DFT results

Q: What does optB88-vdW give for a sheet of WMoTe4 (Pmn21) (4 layers)?
A: The vacuum work function is 4.65 eV.

Q: What does LDA give for an isolated sheet of antimony trisulfide (Sb2S3) (#62) (3-layer)?
A: The electron affinity is 4.51 eV.

Q: What does PBE give for the (001) surface of W2Mo (Fmmm) (6.7 Å film) (remark: doubtful: it includes the strain energy of another functional's geometry)?
A: The γ_surf is 3.27 J m⁻².

Q: What does PW91 give for a (001) slab of Ta2NbGe6 (#21) (6.7 Å thick film)?
A: The vacuum work function is 4.34 eV.

Task: estimate the PBE result for a (110) slab of Ta2V3CN4 (#139) (4.2 Å thick film).
Answer: vacuum work function 3.02 eV

Q: What does MACE-MPA-0+D3(BJ) (machine-learned potential) give for a (001) slab of beta-platinum(II) iodide (#14) (10.0 Å thick film)?
A: The γ_surf is 0.62 J m⁻².

Q: What does r2SCAN give for a neutral C vacancy in TaNbC2 (R-3m) (28-atom cell)?
A: The DOS within ~0.4 eV of EF is 0.346 states/eV per atom.

Q: What does PET-OMAD-S (machine-learned potential) give for Hf2GeSi3N8 (Pm)?
A: The cell volume per atom is 12.5 Å^3/atom.

Q: What does PBEsol give for a neutral vacant W site (Va_W) in TiWTaC3 (#44) (30-site supercell, all Δμ = 0 relative to the elemental phases)?
A: The formation energy E_f is 3.45 eV.

Task: estimate the LDA result for a neutral Se-on-Te antisite (site 2 of 2) in Pb4SeTe3 (R-3m) (32-atom cell, from the pure elements).
Answer: formation energy E_f -0.24 eV

Task: estimate the PBE+D3(BJ) result for an isolated sheet of zinc tungstate (ZnWO4) (#15) (1 monolayer).
Answer: calculated bandgap 3.54 eV

Q: What does MACE-MPA-0+D3(BJ) (machine-learned potential) give for As2SSeBr2 (#11) (remark: doubtful: it relaxed to a cell whose proportions differ from the given one's by over 8%)?
A: The ΔHf is -0.42 eV per atom.